First-principles data

At the r²SCAN with half a core hole level, an O atom (of a hydroxyl; neighbours Ga at 1.99 Å (which has 6 O), In at 2.21 Å (5 O), In at 2.51 Å (6 O); H at 0.982 Å; 0.98 Å from the defect) at interstitial H (charge +1; as a hydroxyl; nearest metals Ga at 2.4 Å, In at 2.6 Å, In at 2.7 Å, Zn at 2.8 Å and In at 3.0 Å) in amorphous In-Ga-Zn-O (In:Ga:Zn = 3:1:1) (remark: such values missed their lab check; a learned potential made the glass) shows an O K-edge absorption onset shift relative to the same atom without the defect of 1.89 eV and an O K-edge XAS centroid shift vs. the same atom in the defect-free structure of 1.28 eV.

According to r²SCAN ΔSCF on r²SCAN+rVV10 geometries, a Si atom (bonded to N and 3 C) of intact adsorbed SiMe3(NMe2) on adsorbate-free In2O3(111) in the bixbyite structure (coverage = 0.56/nm2) (remark: its lab check passed, but had no case like this) has an EB(Si 2p3/2) (adsorbate-free surface E_vac = 0, calibrated to one experimental line) of 106.30 eV.

According to HSE06 ΔSCF on r²SCAN geometries, an In atom (with a share of the trapped electrons; neighbours O at 2.06, 2.10, 2.24 and 2.32 Å; nearest metal In at 2.66 Å; 5.21 Å from the defect) at interstitial H (charge -1; as a hydroxyl; nearest metals In at 2.5 Å, In at 2.5 Å, In at 2.8 Å, In at 3.0 Å and In at 3.3 Å) in amorphous indium-gallium oxide (3:1 In:Ga) (remark: not checked against measurements; a learned potential made the glass; it may ionize in a larger cell; metals trap two of the electrons, and in HSE06 such forms are almost never as stable as charge +1; includes a lasting rearrangement of the glass; without the cell's charged background, about 0.2 eV higher per unit of positive charge) has an In 3d core-level binding energy shift relative to the In average in the defect-free film of -0.42 eV.

According to HSE06, P on Si's site next to a vacancy of C in 4H-SiC (space group P63mc) (on the quasi-cubic site of C and the quasi-cubic site of Si, net spin 1 μB at charge +2 and 0 μB at charge +1, in a metastable form at charge +1) has a (2+/1+) level relative to the valence band maximum of 0.95 eV and a (2+/1+) level's depth below the conduction band minimum of 2.19 eV.

According to r2SCAN, an In atom (bonded to 5 O; 3.56 Å from the defect) at an O vacancy holding one H (charge +1; as H on metal; the missing O was bonded to 3 In; nearest metals In at 1.7 Å, In at 2.0 Å, In at 3.3 Å, Zn at 3.5 Å and In at 3.6 Å) in amorphous In-Zn oxide (In:Zn = 2:1) (remark: such values missed their lab check, which had only other elements; a learned potential made the glass; includes a lasting rearrangement of the glass; the sign means little, as η is near 1) has a ¹¹⁵In C_Q of 158 MHz and an asymmetry parameter η of the electric field gradient tensor of 0.96.

At the r²SCAN on HSE06 geometries level, a F–Li defect pair (F(i)–Li(Zn)) in InGaZnO4 (space group P2/m) (Ga and Zn ordered in rows, charge -1, spin 1/2, about C1 symmetry, nucleus: Li with 1 F at 1.80 Å and 3 O at 1.96 to 2.00 Å, part of the defect, 2.68 Å from the atom with the most spin) shows an a_iso(⁷Li) of -0.70 MHz, an axial component b of the ⁷Li hyperfine tensor (A∥ = A_iso + 2b) of 1.11 MHz, a ⁷Li quadrupole coupling constant (QCC) of -0.21 MHz and a net unpaired spin inside the atomic Voronoi polyhedron of -0.001 electrons.

According to LAK + Landauer transport, Ti at the Σ11 (332)[1-10] STGB of Cu (fcc) (dopant on Cu site, 0.83 dopant atoms/nm²) (remark: the same calculation in r2SCAN missed its lab check on pure metals' clean boundaries; may not be converged) has an increase in resistance-area product over the clean boundary of 0.101 fΩ m², an area-specific resistance of 0.287 fΩ m², an average probability of electron reflection of 24.3 % and a Landauer conductance divided by cross-sectional area of 0.8475 ×10¹⁵ S/m².

At the ωB97M-V//r²SCAN+rVV10 level, the etch step *Zn + *SH + HF(g) + H2O(g) → *Zn-F + H2O(g) + H2S(g) (HF turning SH into H2S, with H2O as the proton's relay) on zinc-blende ZnS(110), with one H2S for each top Zn, a third of them split into SH and H (1.22 nm² cell) (remark: not checked against measurements; a lower path may exist; the product is barely a minimum; the reference surface relaxed to a lower form) shows an Ea,rev (from the adsorbed products) of 0.03 eV.